DFT results

Q: What does r²SCAN+rVV10 give for the reaction O-H* + Ni(acac)2 → O-Ni(acac)* + Hacac (first ligand exchange) on (0001)-oriented α-Al2O3 with a hydroxylated surface, 15.3 bridge-bonded OH per nm² (1.37 nm² surface cell)?
A: The bond distance of the new Ni-O bond in the product state is 1.95 angstrom.